Computed values

Task: estimate the r²SCAN+rVV10 result for GaSe(0001) [P6$_3$/mmc]/cubic CsPbF$_3$(110).
Answer: work of separation W$_{sep}$ 0.23 J m-2, minimum interfacial distance 3.18 Å and interfacial dipole energy -0.02 eV